Computed values

With vdW-DF2, we obtain for a substitutional chlorine impurity at the sulfur site (Cl_S) (site 6 of 7) in Mo3TiS7Se [Pm] (1 in every 28 substituted) a DOS within ~0.4 eV of EF of 0.316 states/eV per atom.
With DFT (LDA), we obtain for Sb substituting for Nb (5-fold site) in Ba2Nb5O9 [P4/mmm] (1 in 10) a DOS within ~0.4 eV of EF of 0.229 states/eV per atom.